Sc8IrAg2 [C2/m, monoclinic]; r2SCAN; V_zz at the Ir nucleus -16.7 ×10²¹ V/m²; EFG asymmetry (Ir) 0.05; absolute value of eQV_zz/h at the iridium nucleus 329 MHz; maximum iridium nuclear quadrupole resonance (NQR) frequency 165 MHz
Sr2LuOsO6 [P2_1/c, monoclinic]; r2SCAN; V_zz at the Os nucleus 0.95 ×10²¹ V/m²; EFG asymmetry (Os) 0.77; absolute value of eQV_zz/h at the osmium nucleus 19.7 MHz; maximum osmium nuclear quadrupole resonance (NQR) frequency 10.8 MHz
MgIr2Al [P4/mmm, tetragonal]; r2SCAN; V_zz at the Ir nucleus 0.67 ×10²¹ V/m²; EFG asymmetry (Ir) 0.27
TmPtGa [Pnma]; r2SCAN; V_zz at the Pt nucleus 30.1 ×10²¹ V/m²; EFG asymmetry (Pt) 0.35
ScIr2Zn [P4/mmm, tetragonal]; r2SCAN; V_zz at the Ir nucleus -3.32 ×10²¹ V/m²; EFG asymmetry (Ir) 0.00
YPtAl2 [Cmcm]; r2SCAN; V_zz at the Pt nucleus 12.3 ×10²¹ V/m²; EFG asymmetry (Pt) 0.10
YIrPdSi2 [I-4m2, tetragonal]; r2SCAN; V_zz at the Ir nucleus -10.1 ×10²¹ V/m²; EFG asymmetry (Ir) 0.00; absolute value of eQV_zz/h at the iridium nucleus 200 MHz; maximum iridium nuclear quadrupole resonance (NQR) frequency 99.9 MHz
Co4Ir [Imma]; r2SCAN; V_zz at the Ir nucleus 5.01 ×10²¹ V/m²; EFG asymmetry (Ir) 0.02; absolute value of eQV_zz/h at the iridium nucleus 98.8 MHz; maximum iridium nuclear quadrupole resonance (NQR) frequency 49.4 MHz